{"formula": "loss of one H atom from adsorbed COH to the Ir(100) surface, leaving CO* and H*", "xc": "harmonic transition-state theory on r²SCAN+rVV10//rev-vdW-DF2", "remark": "the same calculation in rev-vdW-DF2 missed its lab check on barriers", "log10 of the forward rate constant in s⁻¹ at 200 °C": 4.2, "log10 of the forward rate constant in s⁻¹ at 300 °C": 5.6, "log10 of the forward rate constant in s⁻¹ at 400 °C": 6.6, "300 °C reverse rate constant per site at unit coverages, log10(k/s⁻¹)": -3.7}
{"formula": "formation of Al(N(CH₃)₂)(Cp)* and N(CH₃)₂* from Al(N(CH₃)₂)2(Cp)* on RuAl(110) terminated by both Al and Ru atoms", "xc": "harmonic transition-state theory on RPBE//rev-vdW-DF2", "remark": "an adsorbate's ring lies on the surface, and has nearly left its metal", "log10 of the forward rate constant in s⁻¹ at 200 °C": 1.3, "log10 of the forward rate constant in s⁻¹ at 300 °C": 3.4, "log10 of the forward rate constant in s⁻¹ at 400 °C": 4.9, "300 °C reverse rate constant per site at unit coverages, log10(k/s⁻¹)": 7.2}
{"formula": "decomposition of adsorbed SiH₄ to adsorbed SiH₃ and adsorbed H on silicon-terminated NiSi₂(111) with 15.6 preadsorbed silicon atoms per square nanometer", "case": "supercell area of 1.15 nm²", "xc": "harmonic transition-state theory on RPBE//rev-vdW-DF2", "remark": "the reactant is unbound in this method, so this means little", "log10 of the forward rate constant in s⁻¹ at 200 °C": 1.6, "log10 of the forward rate constant in s⁻¹ at 300 °C": 3.3, "log10 of the forward rate constant in s⁻¹ at 400 °C": 4.5}
{"formula": "Hf(CH₂)(CH₃)* → Hf(CH₃)* + CH₂* on the Si-terminated HfSi(210) surface (b < c < a)", "xc": "harmonic transition-state theory on RPBE//rev-vdW-DF2", "log10 of the forward rate constant in s⁻¹ at 200 °C": 1.4, "log10 of the forward rate constant in s⁻¹ at 300 °C": 3.3, "log10 of the forward rate constant in s⁻¹ at 400 °C": 4.7, "300 °C reverse rate constant per site at unit coverages, log10(k/s⁻¹)": 7.5}
{"formula": "Rh(CH₂CHCH₂)(CO)₂* + H* → Rh(CO)₂* + CH₃CHCH₂* step on the (100) surface of Rh", "xc": "harmonic transition-state theory on optB88-vdW//rev-vdW-DF2", "remark": "the same calculation in rev-vdW-DF2 missed its lab check on barriers; the saddle is only one stage's, and another may be higher; DFT didn't follow the whole path", "200 °C forward rate constant per site at unit coverages, log10(k/s⁻¹)": 5.5, "300 °C forward rate constant per site at unit coverages, log10(k/s⁻¹)": 6.9, "400 °C forward rate constant per site at unit coverages, log10(k/s⁻¹)": 7.9, "300 °C reverse rate constant per site at unit coverages, log10(k/s⁻¹)": 6.1}
{"formula": "reaction Hf(MeCp)2(NH3)* → Hf(MeCp)2* + NH3* on Hf/N-terminated HfN(100)", "xc": "harmonic transition-state theory on r²SCAN+rVV10//rev-vdW-DF2", "remark": "the same calculation in rev-vdW-DF2 missed its lab check on barriers; no saddle, as the path falls straight to the products", "log10 of the forward rate constant in s⁻¹ at 200 °C": 11.0, "log10 of the forward rate constant in s⁻¹ at 300 °C": 11.3, "log10 of the forward rate constant in s⁻¹ at 400 °C": 11.6, "300 °C reverse rate constant per site at unit coverages, log10(k/s⁻¹)": 1.1}
{"formula": "reaction Mo(CH2CHCH2)Cp(CO)2* → Mo(cyclo[CCHCHCHCH])(CH2CHCH2)(CO)2* + H* on Mo(321) precovered with 1.8 CH2CHCH2 per nm²", "case": "supercell area of 1.67 nm²", "xc": "harmonic transition-state theory on optB88-vdW//rev-vdW-DF2", "remark": "the same calculation in rev-vdW-DF2 missed its lab check on clean surfaces' barriers; the layer rearranges into a higher form than its reference, and a lower one may exist; an adsorbate's ring lies on the surface, and has nearly left its metal; the search may have missed a lower arrangement of the layer; may be too fast, as any rise to the separated fragments isn't counted", "log10 of the forward rate constant in s⁻¹ at 200 °C": 3.6, "log10 of the forward rate constant in s⁻¹ at 300 °C": 5.3, "log10 of the forward rate constant in s⁻¹ at 400 °C": 6.4}
{"formula": "reaction H2* + F* → HF* + H* on Al-terminated D023-ZrAl3(110)", "xc": "harmonic transition-state theory on RPBE//rev-vdW-DF2", "remark": "no saddle was found on the path", "200 °C forward rate constant per site at unit coverages, log10(k/s⁻¹)": -5.5, "300 °C forward rate constant per site at unit coverages, log10(k/s⁻¹)": -2.6, "400 °C forward rate constant per site at unit coverages, log10(k/s⁻¹)": -0.5, "300 °C reverse rate constant per site at unit coverages, log10(k/s⁻¹)": 11.7}
{"formula": "surface reaction O₂(a) → 2 O(a) on ruthenium (0001) precovered with 1.3 hfac per square nanometre", "case": "1.59 nm² cell, hfac: hexafluoroacetylacetonate", "xc": "harmonic transition-state theory on rev-vdW-DF2", "remark": "this method missed its lab check on clean surfaces' barriers; an adsorbed state may be short-lived; it may split as it lands; no saddle was found on the path", "log10 of the forward rate constant in s⁻¹ at 200 °C": 12.9, "log10 of the forward rate constant in s⁻¹ at 300 °C": 13.0, "log10 of the forward rate constant in s⁻¹ at 400 °C": 13.1}
{"formula": "reaction AlH(dmap)* → Al(dmap)* + H* on Al-terminated NiAl(100)", "case": "dmap: 1-dimethylamino-2-propoxide", "xc": "harmonic transition-state theory on RPBE//rev-vdW-DF2", "log10 of the forward rate constant in s⁻¹ at 200 °C": 10.3, "log10 of the forward rate constant in s⁻¹ at 300 °C": 10.8, "log10 of the forward rate constant in s⁻¹ at 400 °C": 11.2, "300 °C reverse rate constant per site at unit coverages, log10(k/s⁻¹)": 9.3}
{"formula": "reaction Cu(hfac)(vtms)* → Cu(vtms)* + hfac* on Al-terminated θ-CuAl2(001) precovered with 1.6 CH3CH(CH2)CH3 per nm²", "case": "1.83 nm² cell, hfac: hexafluoroacetylacetonate, vtms: vinyltrimethylsilane, SiC5H12", "xc": "harmonic transition-state theory on rev-vdW-DF2", "remark": "this method missed its lab check on clean surfaces' barriers; the layer has a lower arrangement that the search missed; may be too fast, as any rise to the separated fragments isn't counted", "log10 of the forward rate constant in s⁻¹ at 200 °C": 10.3, "log10 of the forward rate constant in s⁻¹ at 300 °C": 10.7, "log10 of the forward rate constant in s⁻¹ at 400 °C": 11.0, "log10 of the reactive sticking coefficient at 300 °C, neglecting site blocking by the layer": 0.0}
{"formula": "the reaction SiH2Br2* → SiH2Br* + Br* on Sc/Si-terminated ScSi(010) (axes c < a < b)", "xc": "harmonic transition-state theory on RPBE//rev-vdW-DF2", "remark": "an adsorbate has partly split; it probably has a faster way to split; no saddle was found on the path", "log10 of the forward rate constant in s⁻¹ at 200 °C": 13.0, "log10 of the forward rate constant in s⁻¹ at 300 °C": 13.1, "log10 of the forward rate constant in s⁻¹ at 400 °C": 13.1}
{"formula": "the reaction CHCHCHCHCH* → CHCHCCHCH* + H* on Co/Si-terminated CoSi2(110)", "xc": "harmonic transition-state theory on optB88-vdW//rev-vdW-DF2", "remark": "the same calculation in rev-vdW-DF2 missed its lab check on barriers", "log10 of the forward rate constant in s⁻¹ at 200 °C": 7.8, "log10 of the forward rate constant in s⁻¹ at 300 °C": 8.7, "log10 of the forward rate constant in s⁻¹ at 400 °C": 9.3, "300 °C reverse rate constant per site at unit coverages, log10(k/s⁻¹)": 2.5}
{"formula": "adsorbed SiI₃N(CH₃)₂ splitting into adsorbed N(CH₃)₂ and SiI₃ on tetragonal MoSi₂(110) with Mo/Si termination", "xc": "harmonic transition-state theory on r²SCAN+rVV10//rev-vdW-DF2", "remark": "the same calculation in rev-vdW-DF2 missed its lab check on barriers", "log10 of the forward rate constant in s⁻¹ at 200 °C": 0.2, "log10 of the forward rate constant in s⁻¹ at 300 °C": 2.4, "log10 of the forward rate constant in s⁻¹ at 400 °C": 4.0, "300 °C reverse rate constant per site at unit coverages, log10(k/s⁻¹)": -0.9, "log10 of the reaction probability per gas-surface collision at 300 °C": 0.0}
{"formula": "the reaction Si3H8* → SiH3SiH2SiH2* + H* on Si-terminated Mo3Si(110) precovered with 17.0 O per nm²", "case": "1.35 nm² cell", "xc": "harmonic transition-state theory on rev-vdW-DF2", "remark": "this method missed its lab check on clean surfaces' barriers; the surface itself rearranges; the layer rearranges into a lower form than its reference; an adsorbed state may be short-lived; it may split as it lands; the layer has a lower arrangement that the search missed; counts from the reactant's rearranged layer; the top may be too high, as its layer is in a higher form than the reactant's; the search may have missed a lower arrangement of the layer; may include a further rebuilding of the surface; a lower path, on which other bonds change too, may exist", "log10 of the forward rate constant in s⁻¹ at 200 °C": 0.9, "log10 of the forward rate constant in s⁻¹ at 300 °C": 3.0, "log10 of the forward rate constant in s⁻¹ at 400 °C": 4.4}
{"formula": "reaction Ni(iPr-dad)2* → Ni(CH3CH(CH3)NCHCHNC(CH3)CH3)(iPr-dad)* + H* on Ni/Si-terminated NiSi(111) precovered with 0.6 iPr-dad per nm²", "case": "1.54 nm² cell, iPr-dad: 1,4-diisopropyl-1,4-diazabutadiene", "xc": "harmonic transition-state theory on RPBE//rev-vdW-DF2", "remark": "the layer rearranges into a higher form than its reference, and a lower one may exist; may be too fast, as any rise to the separated fragments isn't counted; the reactant is unbound in this method, so this means little", "log10 of the forward rate constant in s⁻¹ at 200 °C": 13.0, "log10 of the forward rate constant in s⁻¹ at 300 °C": 13.1, "log10 of the forward rate constant in s⁻¹ at 400 °C": 13.1}